DFT results

PET-OMAD-S (machine-learned potential) run on Tl2S [P-3m1], on the lattice of Tl2Se (remark: doubtful: a control may not isolate what it is meant to, or may not be quite as described) finished: elastic stiffness constant C44 = 12.55 GPa
Stillinger-Weber (force field) run on ordered Hg0.2Cd0.8S0.2Se0.8 [R3m, #160] finished: elastic stiffness constant C44 = 27.16 GPa, Poisson's ratio (Hill) = 0.269, longitudinal sound speed in the polycrystalline material = 3.937 km/s, isotropic aggregate VS = 2.214 km/s, Debye temperature derived from elastic moduli = 243.9 K
MACE-MPA-0 (machine-learned potential) run on Ti2Nb5 [R-3m, #166] finished: elastic stiffness constant C44 = 23.18 GPa, Poisson's ratio (Hill) = 0.454, longitudinal sound speed in the polycrystalline material = 4.545 km/s, isotropic aggregate VS = 1.322 km/s, Debye temperature derived from elastic moduli = 171.3 K
PBEsol run on Rb2LiCrH6 [P-3m1, #164] finished: elastic stiffness constant C44 = 4.36 GPa, highest spin moment of any atom = 2.852 μB, magnetocrystalline anisotropy per atom (positive favours an easy axis over an easy plane) = -0.007 meV per atom, magnetocrystalline anisotropy constant K (K > 0 for an easy axis) = -0.079 MJ/m³, orbital magnetic moment of the most magnetic element = -0.017 μB, Poisson's ratio (Hill) = 0.256
PET-OMat-S (machine-learned potential) run on Ti2Ir2Co2ZnGa [P-4m2, #115] finished: elastic stiffness constant C44 = 105.3 GPa, Poisson's ratio (Hill) = 0.361, longitudinal sound speed in the polycrystalline material = 4.970 km/s, isotropic aggregate VS = 2.318 km/s, Debye temperature derived from elastic moduli = 326.0 K
PET-OMat-S (machine-learned potential) run on ordered Pd2Ge0.5Si0.5 [P4/mmm, #123] finished: elastic stiffness constant C44 = 46.37 GPa, Poisson's ratio (Hill) = 0.368, longitudinal sound speed in the polycrystalline material = 4.664 km/s, isotropic aggregate VS = 2.132 km/s, Debye temperature derived from elastic moduli = 282.1 K
MACE-MPA-0 (machine-learned potential) run on PdAgSn6 [R-3] finished: elastic stiffness constant C44 = 5.37 GPa, Poisson's ratio (Hill) = 0.442, longitudinal sound speed in the polycrystalline material = 2.682 km/s, isotropic aggregate VS = 0.866 km/s, Debye temperature derived from elastic moduli = 99.82 K
PET-OMat-S (machine-learned potential) run on Mg2ScZn [I4/mmm] finished: elastic stiffness constant C44 = 46.27 GPa, Poisson's ratio (Hill) = 0.240, longitudinal sound speed in the polycrystalline material = 5.296 km/s, isotropic aggregate VS = 3.097 km/s, Debye temperature derived from elastic moduli = 373.2 K
PET-OMat-S (machine-learned potential) run on ordered Mo0.5W0.5Ir2Cd [P4/mmm, #123] finished: elastic stiffness constant C44 = 101.9 GPa, Poisson's ratio (Hill) = 0.299, longitudinal sound speed in the polycrystalline material = 4.488 km/s, isotropic aggregate VS = 2.401 km/s, Debye temperature derived from elastic moduli = 316.3 K
Stillinger-Weber (force field) run on Cd5ZnSe3Te3 [P3m1, #156] finished: elastic stiffness constant C44 = 23.39 GPa, Poisson's ratio (Hill) = 0.284, longitudinal sound speed in the polycrystalline material = 3.783 km/s, isotropic aggregate VS = 2.078 km/s, Debye temperature derived from elastic moduli = 222.3 K
PET-OMat-S (machine-learned potential) run on MnAuIn [I4mm, #107] finished: elastic stiffness constant C44 = 20.19 GPa, Poisson's ratio (Hill) = 0.378, longitudinal sound speed in the polycrystalline material = 3.002 km/s, isotropic aggregate VS = 1.331 km/s, Debye temperature derived from elastic moduli = 169.2 K
PET-OMat-S (machine-learned potential) run on TaMnNi2 [P4/mmm, #123] finished: elastic stiffness constant C44 = 125.2 GPa, Poisson's ratio (Hill) = 0.260, longitudinal sound speed in the polycrystalline material = 4.940 km/s, isotropic aggregate VS = 2.813 km/s, Debye temperature derived from elastic moduli = 400.1 K
PET-OMat-S (machine-learned potential) run on Hf2Co2Pt [P4/mbm] finished: elastic stiffness constant C44 = 65.56 GPa, Poisson's ratio (Hill) = 0.372, longitudinal sound speed in the polycrystalline material = 4.122 km/s, isotropic aggregate VS = 1.863 km/s, Debye temperature derived from elastic moduli = 250.8 K
SevenNet-0 (machine-learned potential) run on Ru2Co3Ni2 [R3m] (remark: not the ground state) finished: elastic stiffness constant C44 = 36.86 GPa, Poisson's ratio (Hill) = 0.403, longitudinal sound speed in the polycrystalline material = 5.325 km/s, isotropic aggregate VS = 2.146 km/s, Debye temperature derived from elastic moduli = 316.1 K
MACE-MPA-0 (machine-learned potential) run on CoRu6 [R-3m] finished: elastic stiffness constant C44 = 154.5 GPa, Poisson's ratio (Hill) = 0.240, longitudinal sound speed in the polycrystalline material = 6.795 km/s, isotropic aggregate VS = 3.974 km/s, Debye temperature derived from elastic moduli = 549.0 K
PET-OMat-S (machine-learned potential) run on Mn2Co3 [R-3m, #166] finished: elastic stiffness constant C44 = 76.69 GPa, Poisson's ratio (Hill) = 0.233, longitudinal sound speed in the polycrystalline material = 5.480 km/s, isotropic aggregate VS = 3.232 km/s, Debye temperature derived from elastic moduli = 468.1 K
PBEsol run on LiScSe2 [P3m1, #156] finished: elastic stiffness constant C44 = -0.03 GPa
PET-MAD-S 1.6 (machine-learned potential) run on ordered InP0.5As0.5 [P4/mmm, #123] finished: elastic stiffness constant C44 = 31.39 GPa, Poisson's ratio (Hill) = 0.263
PET-OMat-S (machine-learned potential) run on PdNiIn4 [P4/mmm, #123] finished: elastic stiffness constant C44 = 26.67 GPa, Poisson's ratio (Hill) = 0.340, longitudinal sound speed in the polycrystalline material = 3.655 km/s, isotropic aggregate VS = 1.801 km/s, Debye temperature derived from elastic moduli = 217.0 K
PET-OMAD-S (machine-learned potential) run on V2Ir3Hg [P4/mmm, #123] finished: elastic stiffness constant C44 = 57.40 GPa, Poisson's ratio (Hill) = 0.361, longitudinal sound speed in the polycrystalline material = 4.362 km/s, isotropic aggregate VS = 2.032 km/s, Debye temperature derived from elastic moduli = 279.1 K
MACE-MPA-0 (machine-learned potential) run on LaPd3Ni2 [P6/mmm, #191] finished: elastic stiffness constant C44 = 55.65 GPa, Poisson's ratio (Hill) = 0.313, longitudinal sound speed in the polycrystalline material = 4.513 km/s, isotropic aggregate VS = 2.355 km/s, Debye temperature derived from elastic moduli = 303.1 K
PET-MAD-S 1.6+D3(BJ) (machine-learned potential) run on AgCd2InS4 [I-42m, #121] finished: elastic stiffness constant C44 = 18.11 GPa, Poisson's ratio (Hill) = 0.405, longitudinal sound speed in the polycrystalline material = 3.946 km/s, isotropic aggregate VS = 1.578 km/s, Debye temperature derived from elastic moduli = 183.0 K
N12 run on SrOs2O6 [P6_3/mcm, #193] finished: elastic stiffness constant C44 = 27.26 GPa, Poisson's ratio (Hill) = 0.349, longitudinal sound speed in the polycrystalline material = 4.458 km/s, isotropic aggregate VS = 2.149 km/s, Debye temperature derived from elastic moduli = 299.4 K
PBEsol run on TiFeCoIn [F-43m, #216] finished: elastic stiffness constant C44 = 100.4 GPa, Poisson's ratio (Hill) = 0.286, longitudinal sound speed in the polycrystalline material = 6.037 km/s, isotropic aggregate VS = 3.303 km/s, Debye temperature derived from elastic moduli = 462.8 K